- CH3CH2CH2CH3 adsorbed on Rh(111): optB88-vdW//rev-vdW-DF2 (remark: the same calculation in rev-vdW-DF2 missed its lab check on binding energies) adsorption Gibbs free energy ΔG$_{ads}$(T, p) at T = 200 °C and p = 10 Pa, harmonic approximation 0.45 eV, adsorption Gibbs free energy ΔG$_{ads}$(T, p) at T = 300 °C and p = 10 Pa, harmonic approximation 0.68 eV, adsorption Gibbs free energy ΔG$_{ads}$(T, p) at T = 400 °C and p = 10 Pa, harmonic approximation 0.91 eV
- amorphous In-Ga-Zn oxide (In:Ga:Zn = 3:2:1), Ga atom (bonded to 4 O; 3.93 Å from the defect) at an O vacancy holding one H (charge -1; as H on metal; the missing O was bonded to 2 In and 2 Ga; nearest metals Ga at 2.0 Å, In at 2.1 Å, In at 2.2 Å, Ga at 2.2 Å and In at 3.5 Å): r2SCAN (remark: such values missed their lab check; a learned potential made the glass; metals trap two of the electrons, and in HSE06 such forms are almost never as stable as charge +1) nuclear quadrupole coupling constant C_Q of ⁷¹Ga 10.9 MHz, electric field gradient asymmetry parameter 0.60